Simulation summary

At the HSE12 level, La2Ag3AuSi4 (lanthanum silver gold silicide) (C222) shows a D(E) averaged from about 0.2 eV below to about 0.2 eV above E_F of 0.185 states/eV per atom.
At the DFT (r2SCAN) level, intermetallic La2PtCu (Amm2) shows a D(E) averaged from about 0.2 eV below to about 0.2 eV above E_F of 0.890 states/eV per atom and a Fermi velocity averaged over the Fermi surface of 3.857 10⁵ m/s.
According to hybrid DFT (HSE06), Ir2Si (iridium silicide) (P-62m) has a D(E) averaged from about 0.2 eV below to about 0.2 eV above E_F of 0.580 states/eV per atom.
According to DFT (r2SCAN), intermetallic BaMg4Ga2Al (P4/mmm) has a D(E) averaged from about 0.2 eV below to about 0.2 eV above E_F of 0.446 states/eV per atom.
At the HSE06+D3(BJ) level, Sn2S2SeTe (P3m1) shows a D(E) averaged from about 0.2 eV below to about 0.2 eV above E_F of 0.125 states/eV per atom, a shear modulus (VRH average) of 20.76 GPa, a VRH Young's modulus of 53.12 GPa, a C11 of 99.73 GPa, a C12 of 44.68 GPa and a C13 of 19.48 GPa.
According to DFT (LDA), Ag2CuGeS4 (I-4) has a D(E) averaged from about 0.2 eV below to about 0.2 eV above E_F of 0.655 states/eV per atom.
According to GAM, WRu3Si4 (R3) has a D(E) averaged from about 0.2 eV below to about 0.2 eV above E_F of 0.534 states/eV per atom.
According to DFT (r2SCAN), intermetallic LaScNi2Al2 (P-3m1) has a D(E) averaged from about 0.2 eV below to about 0.2 eV above E_F of 0.830 states/eV per atom, an orientationally averaged unscreened plasma frequency of 3.187 eV, a Drude ħω_p (ab-plane component) of 3.518 eV, a ħω_p,c of 2.393 eV, a direction-averaged ρλ of 18.06 10⁻¹⁶ Ω m² and a ρ_0λ within the basal plane of 15.78 10⁻¹⁶ Ω m².
At the hybrid DFT (HSE06) level, Ta2Fe (P-3m1) (at 2.5 GPa) shows a D(E) averaged from about 0.2 eV below to about 0.2 eV above E_F of 0.269 states/eV per atom.
According to DFT-PBEsol, intermetallic TiZr2Pt (Ama2) has a D(E) averaged from about 0.2 eV below to about 0.2 eV above E_F of 1.157 states/eV per atom, a shear modulus (VRH average) of 49.27 GPa, a VRH Young's modulus of 133.2 GPa, a ν_H of 0.352, a polycrystalline longitudinal sound velocity of 4.716 km/s and a polycrystalline transverse sound velocity of 2.253 km/s.
According to DFT (LDA), intermetallic MnFe2Al (Fm-3m) (remark: not the ground state) has a D(E) averaged from about 0.2 eV below to about 0.2 eV above E_F of 0.717 states/eV per atom, a Fermi velocity averaged over the Fermi surface of 1.033 10⁵ m/s, a spin polarisation of the electronic states near the Fermi level of 83.09 % and a maximum local spin moment of 2.005 Bohr magnetons.
According to DFT (r2SCAN), intermetallic SrAg2Zn2 (I4/mmm) has a D(E) averaged from about 0.2 eV below to about 0.2 eV above E_F of 0.430 states/eV per atom.